First-principles data

| crystal | space group | system | functional | remark | E_vac − E_CBM [eV] |
|---|---|---|---|---|---|
| WMoO6 | Pmc21 | sheet, 1 layer | HSE06@PBE | doubtful | 7.2 |
| CdZnTe2 | I-42d | (110) face, 4.5 Å thick film | HSE06@PBE | - | 2.9 |
| ZrO2 | - | (100) slab, thickness: approx. 10 Å | PBE | - | 3.7 |
| Hf2Zr2P4I3Cl | - | 2D sheet | PBEsol | doubtful | 4.4 |
| PbSnO2 | - | 2D sheet | rSCAN | - | 2.1 |
| Y2O3 | - | (0001) slab, thickness ~10 Å, Ga replacing the outermost Y atoms | HSE06@PBE | - | 2.1 |
| Mg3STe2 | P3m1 | (11-20) face, 4.4 Å thick film | PBEsol | - | 3.1 |
| Si2GeSn | R3m | (11-20) face, 8.1-Å-thick slab passivated with hydrogen | PBEsol | - | 3.5 |
| CuPt-ordered GaInAs2 | R3m | (11-20) surface, 8.3 Å film | LDA | - | 4.2 |
| hexagonal-diamond Ge | - | (10-10) face, 6.9-Å-thick slab passivated with hydrogen | WC | - | 3.3 |
| GeBi2Te4 | R3m | 2D sheet, 2-layer-thick film | r2SCAN | doubtful | 4.2 |
| MgZnSe2 | P3m1 | (11-20) face, 8.3 Å thick film | PBE0@PBE | - | 3.1 |